{"compound": "R-niobium pentoxide", "observed": "highest zone-centre phonon = 995 cm⁻¹ (N, 298 K)", "method": "DFT-r2SCAN", "remark": "without LO-TO splitting", "highest zone-center phonon frequency [cm⁻¹]": 826}
{"compound": "gallium monoxide", "space_group": "P6_3/mmc, no. 194", "method": "an independent-particle absorption spectrum (r2SCAN+rVV10, shifted to HSE06's gap)", "birefringence at 589 nm": 0.134, "refractive index at 589 nm": 2.32, "calculated height of the onset of absorption above the band gap [eV]": 0.21}
{"compound": "Si2CN2H2", "space_group": "Cmc2_1, no. 36", "method": "r2SCAN+D4", "density [g/cm³]": 2.57, "energy above competing phases [meV/atom]": 43}
{"compound": "lithium cadmium iodide (Li2CdI4)", "space_group": "I-42m, no. 121", "method": "r2SCAN+rVV10, with polar phonons by Feynman's polaron", "mass of the electrons' large polaron [mₑ]": 0.531}
{"compound": "NaNb2O4Br3", "space_group": "Cmm2", "method": "r2SCAN, at 0 K, by one route", "spontaneous polarisation [μC/cm²]": 28.4}
{"compound": "AcTaSiO6", "space_group": "P312, no. 149", "method": "DFT-r2SCAN", "net magnetic moment [μB per atom]": 0.00}
{"compound": "SrBeAsH", "space_group": "P4/nmm", "method": "DFT-r2SCAN", "volume [Å³ per atom]": 17.0}
{"compound": "NaAuSe", "space_group": "Pnma", "method": "r2SCAN+rVV10", "lowest optical vibration at Γ [cm⁻¹]": 18, "highest vibration at Γ, with the longitudinal shift [cm⁻¹]": 243}